| crystal | system | functional | remark | transition-state H–Cl distance (reacting atoms) [Å] | transition-state Si–O distance (reacting atoms) [Å] | transition-state O–H distance (reacting atoms) [Å] | transition-state Si–Cl distance (reacting atoms) [Å] |
|---|---|---|---|---|---|---|---|
| amorphous SiO₂ with a methylated surface, used as a model of SiOCH, having 2.8 Si-CH₃ and 1.4 OH per square nanometer | reaction O-H* + Si2Cl6 → O-Si(SiCl3)Cl2* + HCl at a full inhibitor layer of (dimethylamino)trimethylsilane (bound by SiMe3(NMe2) + H* → SiC3H9* + C2H7N; 0.7 per nm²), 1.45 nm² periodic slab model | r2SCAN+rVV10 | one patch of a glass that a learned potential made; the slab may have a lower form | 1.79 | 1.78 | 1.05 | 2.59 |